First-principles data

At the SevenNet-0 (machine-learned potential) level, TiZn2Se4 in I-42m shows a formation energy of -0.80 eV/atom.
At the DFT (PBEsol) level, Co3RuGeSi3 in R3 shows a formation energy of -0.57 eV/atom.
According to PET-MAD-S 1.6 (machine-learned potential), Hg5Zn3Se4Te4 in P3m1 (ordered, space group Cm, 50% unlike pairs) has a formation energy of -0.39 eV/atom.
According to PET-OMat-S (machine-learned potential), HgZn7Se7Te in P3m1 has a formation energy of -0.59 eV/atom.
At the vdW-DF2 level, Al2Ru in Pnma shows a formation energy of -0.62 eV/atom.
According to BLYP, Ga4AlB3Sb8 in Pmm2 (remark: doubtful: it includes the strain energy of another functional's geometry) has a formation energy of 0.14 eV/atom.
At the DFT (PBEsol) level, GaK3H2F4 in C2/m shows a formation energy of -1.96 eV/atom.
At the WC level, Zn3CdMg3O7 in R3m (remark: doubtful: it includes the strain energy of another functional's geometry) shows a formation energy of -1.92 eV/atom.
At the optB88-vdW level, InY3S6 in Cmc21 (remark: doubtful: it includes the strain energy of another functional's geometry) shows a formation energy of -2.08 eV/atom.
At the PET-OMat-S (machine-learned potential) level, Mg2V3HfC2 in P3m1 shows a formation energy of -0.28 eV/atom.
At the HSE06 hybrid DFT level, Zr4C2AsSe in P-6m2 shows a formation energy of -1.28 eV/atom.
According to PET-OMat-S (machine-learned potential), strontium hexaboride in Pm-3m has a formation energy of -0.44 eV/atom. In the lab, it shows a formation enthalpy of -50.4 kcal/mol (298 K).
According to DFT (PBEsol), NpAsTe in P4/nmm has a formation energy of -0.52 eV/atom.
According to MACE-MPA-0 (machine-learned potential), TiTa2O6 in Cm has a formation energy of -2.95 eV/atom.
According to r2SCAN meta-GGA, MoAg2Br6 in R-3 (remark: doubtful: it includes the strain energy of another functional's geometry) has a formation energy of -0.70 eV/atom.
According to RPA@r2SCAN, bismuth selenochloride in P21/m has a formation energy of -0.69 eV/atom.